Simulation summary

With r²SCAN+SOC, we obtain for Te_{As} (site 3 of 7) in As7GaIn6 (Cm, #8) (1 in 21) (remark: doubtful) a substitution energy of 0.4 eV.

Calculations on V_{Ti}^{0} (next to 10 Si, 2 Ti and 2 W) in GeSi7Ti3W (P2, #3) (36-atom cell) with r2SCAN meta-GGA yield a mean outward shift of the defect site's first shell of neighbours of -0.033 Å and a largest shift of a host atom of 0.171 Å.

Calculations on the (100) Al2BaSn2 surface (P4/nmm, #129) (5.1 Å film) with HSE06 hybrid DFT yield a work function of 3.8 eV.

Calculations on the (10-11) surface of Fe2Co3 (R-3m) (8.5 Å film) with DFT (PBEsol) (remark: not the ground state) yield a mean distance to the nearest neighbour of 2.397 Å, a distance between the film's outermost nuclei of 7.882 Å and a shortest distance between two atoms of 2.354 Å.